Calculated properties

compound	space group	case	theory	remark	change in the rigid work of separation per Be atom (from the pure crystal's) [eV]	peak traction (in rigid separation, estimated at r2SCAN's peak opening) [GPa]	relative change in the peak traction (from the pure crystal's, estimated at r2SCAN's peak opening) [%]
cubic aluminum	#225	cleavage through a sheet of Be on Al sites in the (111) plane, 3.63 Be per nm² or 1 per 4 primitive cells of the plane, neutral cell, cut between atomic planes 2.30 Å apart	r2SCAN+rVV10 on r2SCAN geometries	not checked against measurements	0.26	15.3	9.0